Computed values

formula  symmetry  theory  avg. intralayer hole eff. mass [m0]
lanthanum iodide  Cmcm, no. 63  r2SCAN+rVV10  0.53